{"compound": "hydroxylated α-cristobalite SiO2(101) (single silanols, 4.9 OH/nm²)", "system": "band of the antisymmetric Si-O stretch of O bonded to Mg and two Si (mixed with the bend of OH bonded to Si; 2 modes per cell) at the reacting site before the step Mg-O-H* + Hf(NMe2)4 → Mg-O-Hf(NMe2)3* + HNMe2 (earlier: MgCp2 binds at O-H and loses Cp as CpH, then H2O replaces the grafted group's Cp with OH, releasing CpH), A_cell = 1.6 nm²", "method": "r²SCAN+rVV10", "remark": "such values missed their lab check in r2SCAN+rVV10; other bonds also changed, which the equation doesn't show", "harmonic vibrational frequency of the band's lowest mode [cm^-1]": 977, "harmonic vibrational frequency of the band's highest mode [cm^-1]": 987, "harmonic vibrational wavenumber for light polarised along the surface normal [cm^-1]": 986, "harmonic frequency ω as probed by a surface-parallel IR field [cm^-1]": 979}